Simulation summary

Formula, Space group, Theory, Result
Ge2HfTa2Yb, P4mm, r²SCAN, volumetric mass density 12.18 g/cm3; cohesion energy 5.87 eV atom⁻¹; DOS(E_F) 1.093 per eV per atom
AgF4MoO2, P-1, r²SCAN, volumetric mass density 4.43 g/cm3; formation energy with respect to competing phases 10 meV/atom; cohesion energy 4.24 eV atom⁻¹